Calculated properties

| compound | symmetry | case | method | remark | result |
|---|---|---|---|---|---|
| MgZn3S4 | P-43m | - | r²SCAN | - | magnetization M 0.0 μB per atom |
| Cs3GeTe3 (100) surface | #15 | - | r²SCAN | perhaps lowered by a distortion | surface formation energy 0.2 J/m² |
| SrSiF6 | R-3m | (11-20) surface | r2SCAN+rVV10 | - | ionization energy 9.5 eV |
| Ca16Zr9Ta7O41N7 | P1 | gap: HSE06, wavelength: 365, pitch: 164, height: 292 | an index that was given by hand | with an index that was given by hand | efficiency η of a metalens zone (λ = 365 nm) 73.5 %; film n at 365 nm 2.37; Im(ñ) of the film at 365 nm 0.01 |
| Sr2Mg(BO3)2 | #12 | - | ensemble Monte Carlo (on r2SCAN's valleys corrected by HSE06) | - | electron drift velocity under an applied field of 300 kV/cm 0.94 10⁷ cm/s |
| La2Si3O9 (10-10) surface | #176 | - | r²SCAN | - | surface formation energy 0.9 J/m² |
| LaHfPd6 | P4/mmm | (112) surface | r²SCAN | - | surface formation energy 1.5 J/m² |
| Ag2Ta4O11 | #167 | - | r2SCANh | without LO-TO splitting | highest Γ-point phonon frequency 896 cm⁻¹ |